Computed values

Formula	Space group	System	Method	Remark	Surface energy [J/m²]
orthorhombic SrNiF4	Cmc21, orthorhombic	(010)-oriented surface, 14.3 Å film	HSE	not the ground state	0.38
Cu4Zn3Al2	P-3m1	(10-10) surface, 7.2 Å film	LDA	doubtful: it includes the strain energy of another functional's geometry	1.26
tetragonal Au2SiTe4	I-42m, tetragonal	(101)-oriented surface, 5.2 Å film	r²SCAN	-	0.21
tetragonal BeAg2SnS4	I-4, tetragonal	(100)-oriented surface, 14.1 Å film	HISS	doubtful: it includes the strain energy of another functional's geometry	0.82
PtAg5	P4/mmm	(110) surface, 8.0 Å film	r2SCAN+SOC	doubtful: it includes the strain energy of another functional's geometry	1.16
tetragonal Na2ZnSiSe4	I-4, tetragonal	(100)-oriented surface, 13.3 Å film	r²SCAN	doubtful: it includes the strain energy of another functional's geometry	0.30
rhombohedral YRhAl4Ge2	R-3m, rhombohedral	(11-20)-oriented surface, 6.1 Å film	r²SCAN	-	1.37
monoclinic IrGeSe	P21, monoclinic	(001)-oriented surface, 14.2 Å film	PET-OMAD-S (machine-learned potential)	-	1.03
hexagonal Y2NiAs2	P63/mmc, hexagonal	(11-20)-oriented surface, 4.0 Å film	PET-OMat-S (machine-learned potential)	-	1.13
triclinic ordered In0.5Al0.5Se	P-1, triclinic	(110)-oriented surface, 14.1 Å film	GGA-PBEsol	-	0.37
tetragonal La2Ir2Pt2P3	I-4m2, tetragonal	(100)-oriented surface, 8.2 Å film	HSE	doubtful: it includes the strain energy of another functional's geometry	1.59
tetragonal BaMg2Ge2	I4/mmm, tetragonal	(100)-oriented surface, 9.2 Å film	PET-OMat-S (machine-learned potential)	-	0.73
orthorhombic Sr3Al2Ge2	Immm, orthorhombic	(010)-oriented surface, 12.0 Å film	GGA-PBEsol	-	0.89
TaWSi4	P4/mmm	(110) surface, 6.8 Å film	HSE	doubtful: it includes the strain energy of another functional's geometry	2.56
hexagonal KZnP	P63/mmc, hexagonal	(11-20)-oriented surface, 6.1 Å film	LDA	-	0.75
orthorhombic magnesium silicide	Pnma, orthorhombic	(001)-oriented surface, 16.0 Å film	GGA-PBEsol	-	0.85
rhombohedral ordered Ba0.5Sr0.5Cl2	R-3m, rhombohedral	(11-20)-oriented surface, 5.0 Å film	MACE-MPA-0 (machine-learned potential)	-	0.19
hexagonal CoSn8	P-62m, hexagonal	(10-10)-oriented surface, 6.9 Å film	r2SCAN+rVV10	doubtful: it includes the strain energy of another functional's geometry	0.43
tetragonal scandium nickel borocarbide	I4/mmm, tetragonal	(100)-oriented surface, 10.0 Å film	r²SCAN	-	2.54
V5Pd7	C2/m	(100) surface, 8.1 Å film	HSE	doubtful: it includes the strain energy of another functional's geometry	2.12
monoclinic Y2PdGe	P21/m, monoclinic	(100)-oriented surface, 10.8 Å film	HSE	doubtful: it includes the strain energy of another functional's geometry	0.94
tetragonal ordered Sn0.5Ge0.5O2	I41md, tetragonal	(100)-oriented surface, 9.8 Å film	rigid-ion Morse (force field)	-	1.77
orthorhombic Sr3SSe2	Immm, orthorhombic	(010)-oriented surface, 6.1 Å film	HSE	-	0.36
double perovskite MgLa2RhO6	-	(010)-oriented surface, 5.6 Å film	PET-OMat-S (machine-learned potential)	-	1.16